Within BLYP, P4Ru (C2221, no. 20) (remark: doubtful) is found to have a mean electron mass of 0.43 electron masses. Within DFT (PBEsol), Hg2Mg2Se5Zn (I-4m2, no. 119) is found to have a mean electron mass of 0.06 electron masses. BiCa2O6P (Cmc21, no. 36) was studied in HSE06 hybrid DFT, where its mean electron mass equals 0.92 electron masses. Within SG4, sphalerite TeZn (+1.12% [110]/[001] shear strain) is found to have a mean electron mass of 0.09 electron masses. As measured, unstrained TeZn (cubic, F-43m) has an electron mass of 0.122 m_e. Within GLLB-SC, CsI2KO6 (Pm, no. 6) is found to have a mean electron mass of 0.61 electron masses. ordered Si0.5Ge0.5C (P3m1, no. 156) (8 GPa) was studied in DFT (PBEsol) (remark: doubtful: the result may have an error that comes from the set-up or the analysis), where its mean electron mass equals 0.42 electron masses. Within HSE06 hybrid DFT, B2SbAs (Cm) (+1% uniaxial strain along [100]) is found to have a mean electron mass of 0.29 electron masses. Mg6SeTe5 (C2/m, no. 12) (-3.6% [010] uniaxial strain, lateral dimensions fixed) was studied in HSE06 hybrid DFT, where its mean electron mass equals 0.23 electron masses. GeFBr (C2/m) was studied in r²SCAN+rVV10 (remark: doubtful), where its mean electron mass equals 0.57 electron masses. Within r2SCAN meta-GGA, chalcopyrite BeGeN2 is found to have a mean electron mass of 0.37 electron masses. Al3As2In3P4 (P3m1, no. 156) (ε_biax = +3% in the (0001) plane, all other strains zero) was studied in HSE06 hybrid DFT, where its mean electron mass equals 0.11 electron masses. Within r²SCAN+rVV10, C5H6N2O5 (P-1, no. 2) (+1.2% (001) biaxial strain) (remark: doubtful) is found to have a mean electron mass of 5.96 electron masses. Within TASK, RbKC2O2 (Cmcm) is found to have a mean electron mass of 0.73 electron masses. Within HSE06 hybrid DFT, La4O8Pt (Cmmm, no. 65) (6 GPa) is found to have a mean electron mass of 0.50 electron masses. Cs2La2Se3Te (P3m1, no. 156) was studied in r2SCAN meta-GGA, where its mean electron mass equals 0.61 electron masses. Within HSE06 hybrid DFT, Al2HfMgO6 (R3, no. 146) is found to have a mean electron mass of 0.68 electron masses. Bi2Sr3 (R-3c, no. 167) was studied in DFT-LDA, where its mean electron mass equals 0.09 electron masses. AlAuSTe (I212121, no. 24) was studied in r2SCAN meta-GGA, where its mean electron mass equals 0.13 electron masses. Within r2SCAN meta-GGA, LiLuPdGe (F-43m) is found to have a mean electron mass of 0.31 electron masses. CsAsCl6 (F-43m) was studied in WC, where its mean electron mass equals 0.99 electron masses. Within rSCAN, scheelite-type KO4Tc is found to have a mean electron mass of 2.66 electron masses. Within DFT (PBEsol), KLiPTl (R3m, no. 160) is found to have a mean electron mass of 0.33 electron masses. Within TASK, Br4Si (I-43m, no. 217) is found to have a mean electron mass of 1.97 electron masses. Within HSE06+D3, CH4N2Se (Pmc21) (+1.8% shear strain between [100] and [001]) is found to have a mean electron mass of 1.77 electron masses.